Calculated properties

The (100) surface of GdCrO3 [Pnma] (11.0 Å film) was studied in r²SCAN (remark: not the ground state), where its electron affinity equals 3.22 eV.
Within HSE06, the (112̄0) surface of hexagonal Co₂PdNi [P6̄m2, hexagonal] (thickness t = 6.4 Å) (remark: doubtful: the cells may be in different spin or electronic states, so their differences needn't come from the stated change) is found to have a net moment of 1.34 μB per atom.
Within r²SCAN, the (112̄0) surface of rhombohedral ordered HfAs₀.₅P₀.₅ [R3m, rhombohedral] (thickness t = 7.3 Å) is found to have a density of states within about 0.2 eV of the Fermi level of 0.420 states/eV per atom.
tetragonal YbFe₂Ge₂ [I4/mmm, tetragonal] was studied in HSE06 (remark: doubtful: the result may owe much to the strain of another method's geometry), where its net moment equals 0.97 μB per atom.
The (010) surface of monoclinic NbVSb₄ [Cm, monoclinic] (thickness t = 7.2 Å) was studied in r²SCAN, where its mean distance to the nearest neighbour equals 2.734 Å, its distance between the film's outermost nuclei equals 5.787 Å and its shortest distance between two atoms equals 2.621 Å.
Within LDA, Mn substituting for Cd in CdSiP2 [I-42d] (1 in 10) (remark: doubtful: it includes the strain energy of another functional's geometry) is found to have a substitution energy of 0.55 eV.
Within PBEsol, HfTi5Si4 [P4/m] is found to have an energy of formation of -0.83 eV per atom.
Within HSE06, rhombohedral TaWMoP₃ [R3, rhombohedral] is found to have a density of states within about 0.4 eV of the Fermi level of 0.387 states/eV per atom.